* hafnia in Pca2_1, #29, complex formed by a vacant oxygen site and an yttrium substitutional on hafnium, charge +2, spin 1/2, on the O site with 3 Hf at a mean 2.10 Å, about C1 symmetry, nucleus: Hf with 7 O at 2.08 to 2.23 Å, 2.11 Å from the atom with the most spin: HSE (remark: the electron may be partly the host's own; the isotropic part lacks core polarization) isotropic hyperfine coupling constant of ¹⁷⁷Hf -16.3 MHz, ¹⁷⁷Hf dipolar HFC A_dip (A∥ = A_iso + 2A_dip) -0.46 MHz
* the aqueous conversion of [V(C2H4O2)(OH)(H2O)4]²⁺ (octahedral, triplet, ligand bound by 1 carboxyl O, protonated at carboxyl O) to [V(C2H3O2)(H2O)6]²⁺ (capped trigonal prismatic, triplet, ligand bound by 1 carboxyl O), balanced by liquid water; ligand, in any protonation state: acetate: r2SCAN-D4/SMD//B3LYP-D4 with no outer waters (remark: not checked against measurements) standard Gibbs energy change (ΔG°, 25 °C) 36.4 kJ/mol
* face-centered cubic elemental silver, complex formed by a lattice vacancy and gallium at a substitutional site, at the lowest point of the migration energy curve: RPBE (remark: the same calculation in PBEsol missed its lab check) trace of the relaxation volume tensor -6.6 Å3
* uncovered (111) face of rhodium, C atom (in C2H6Si; bonded to 3 H and Si; one of 2 alike) of the adsorbed product of the step SiMe3* → SiMe2* + Me* (earlier: SiMe3(NMe2) dissociates at its bond to NMe2), adsorption density 1.01 nm⁻²: PBEsol ΔSCF on r2SCAN+rVV10 geometries (remark: its lab check passed, but had no case like this; the product may have lower forms) C 1s core-level binding energy (CLBE, Fermi-level reference, aligned to one measured peak) 283.61 eV
* w-aluminum nitride, cobalt substitutional on aluminum, charge -1, spin 3/2, about C3v symmetry, nucleus: N with 3 Al at 1.84 to 1.86 Å and 1 Co at 2.02 Å, 2.02 Å from the atom with the most spin, mean of 3 alike: DD-PBE0 on HSE06 geometries ¹⁴N Fermi contact hyperfine constant 3.36 MHz, axial part b of the ¹⁴N hyperfine interaction (A∥ = a_iso + 2b) 0.75 MHz, ¹⁴N nuclear quadrupole coupling constant 0.22 MHz, spin density integrated over the atom's Voronoi cell 0.061 electrons
* solid MnCl2 in R-3m, etch reaction MnCl2(s) + 2 CH3COOH(g) → Mn(CH3COO)2(g) + 2 HCl(g): HSE06-D3(BJ)//r2SCAN+rVV10 (remark: only r2SCAN+rVV10 has a lab check's verdict) overall reaction energy, normalized per atom removed 2.81 eV
* Ir(111), with a quarter layer of O in fcc hollows (2×2), band of the C-H stretch of CH bonded to two C and Ir (the lower in wavenumber of 2 such; one mode per cell) at the reacting site after the step RuCp2 → Ru(C5H5)* + C5H5*, 1.0 nm² cell: rev-vdW-DF2 (remark: such values missed their lab check in r2SCAN+rVV10; the product may have lower forms) harmonic frequency 3038 cm⁻¹
* 4H-silicon carbide, complex formed by a silicon antisite on the carbon site and a chlorine substitutional on carbon, 4H polytype, charge +3, on the C site with 4 Si at 1.89 Å, atom: Si with 4 Si at 2.12 to 2.17 Å, part of the defect: r2SCAN ΔSCF (remark: such values missed their lab check; the frozen core may make Si's shifts 10 to 20% too large) Si 2p core-level binding energy shift relative to the average over Si sites in the perfect crystal -1.80 eV, initial-state term of ΔEB(Si 2p) (reference: mean over Si sites in the perfect lattice) -1.51 eV, final-state term of the Si 2p CLS (referenced to the mean of all Si sites in the defect-free bulk) -0.29 eV
* β-Ga2O3 in C2/m, F on O's site next to Ti on Ga's site, charge +1, spin 1/2, on the O site with 3 Ga at a mean 1.91 Å and the Ga site with 6 O at a mean 2.00 Å, about C1 symmetry: r2SCAN on HSE06 geometries integrated spin density summed over all F sites 0.02 electrons, integrated spin density summed over all Ga sites 0.02 electrons, integrated spin density summed over all O sites 0.06 electrons, integrated spin density summed over all Ti sites 0.90 electrons
* amorphous indium zinc oxide with an atomic In:Zn ratio of 1:5, O atom (neighbours Zn at 1.99 Å (which has 4 O), Zn at 2.00 Å (4 O), Zn at 2.06 Å (4 O), In at 2.08 Å (5 O)), melt-quench model no. 3, without defects, 1 eV smearing, energy calibration from the experimental ZnO peak position: LAK with a full core hole on r2SCAN geometries (remark: such values missed their lab check; a learned potential made the glass) onset energy of the oxygen K-edge NEXAFS spectrum at the 0.25 Mb level 531.63 eV, O K-edge absorption centroid position in the 528–548 eV window 538.36 eV, X-ray absorption peak energy Ep (O K edge, 1st of 3 peaks) 534.7 eV, position of the 2nd of 3 oxygen K-edge absorption peaks 537.9 eV, E_peak (O K-edge absorption, peak 3 of 3) 546.8 eV
* Si(100)(2×1) with H–Si–Si–H dimers after taking up 5.1 × 10¹⁴ HF/cm², recoil ejection of H from the surface, PKA: outermost H with 1 H–Si bond to the surface, direction: outward normal, cell: 1.18 nm², temperature: 0 K: RPBE on r2SCAN geometries (remark: the same calculation in r2SCAN missed its lab check on differences between elements' cohesive energies) vertical dissociation energy for removing a neutral hydrogen atom at fixed geometry 3.71 eV
* amorphous In-Ga-Zn-O (In:Ga:Zn = 3:1:1), H atom (neighbours Zn at 1.73 Å (which has 3 O), In at 1.98 Å (5 O); nearest O at 2.72 and 2.83 Å) at an O vacancy holding one H (charge 0; as H on metal; the missing O was bonded to 2 In and 2 Zn; nearest metals Zn at 1.9 Å, In at 2.3 Å, In at 2.3 Å, Zn at 2.5 Å and Zn at 3.1 Å): r²SCAN (remark: a learned potential made the glass; it may ionize in a larger cell; this form is never the stable one in HSE06) atomic s spin population ρs in the PAW sphere 0.021 electrons
* amorphous phase of Na2Si2O5, reaction Na-O + H2 → Na-H + H-O of one molecule with one Na-O bond, at one 2.34 Å bond picked for a low transition state and for a low product, with the attacked Na bonded to 4 O, and the leaving O to 1 Si and 3 Na at angles of 101°, 104° and 135° to the bond, with the molecule beside it, before it reacts: r2SCAN+rVV10 (remark: a learned potential made the glass) leaving-group distance d(Na–O_lg) at the attacked Na 2.34 Å, Na–H distance (attacked atom to the molecule's attacking atom) 2.76 Å, interatomic distance between the reacting molecule's attacking H and the migrating H 0.75 Å, distance between the leaving O and the transferred H 3.56 Å
* amorphous phase of Zn2SiO4, reaction Zn-O + HF → Zn-F + H-O of one molecule with one Zn-O bond, for a single typical 2.05 Å bond, target Zn 4-fold coordinated by O, leaving O attached to 1 Si and 2 Zn at 104° and 116° to the bond: rev-vdW-DF2 on r2SCAN+rVV10 geometries (remark: barely checked against measurements; a learned potential made the glass; other bonds change too; probably about 0.2 eV too low, to judge by coupled cluster on molecules; the search is unsure in glasses with a metal) transition-state energy relative to the gas-phase molecule and pristine glass 1.02 eV, activation energy relative to the molecule's lowest-energy state next to the bond 1.13 eV
* (111) facet of SrF2, reaction Sr* + PEt3(g) → Sr(PEt3)* at a top Sr atom (originally bonded to 7 F), 1.29 nm² supercell: r2SCAN+rVV10 (remark: not checked against measurements) reaction energy of the ligand uptake step -0.76 eV
* amorphous gallium zinc oxide with an atomic Ga:Zn ratio of 1:5, Zn atom (bonded to 4 O; 3.24 Å from the defect) at an O vacancy holding one H (charge -1; as H on metal; the missing O was bonded to 1 Ga and 3 Zn; nearest metals Ga at 1.7 Å, Zn at 1.8 Å, Zn at 2.3 Å, Zn at 2.6 Å and Zn at 3.1 Å): r²SCAN (remark: not checked against measurements; a learned potential made the glass; it may ionize in a larger cell; metals trap two of the electrons, and in HSE06 such forms are almost never as stable as charge +1; without the cell's charged background, about 0.2 eV higher per unit of positive charge; with the core hole its sign may differ) initial-state ΔBE(Zn 1s) vs. the Zn mean in the defect-free film -0.56 eV, defect-induced initial-state shift in the Zn 1s binding energy of the same atom 0.07 eV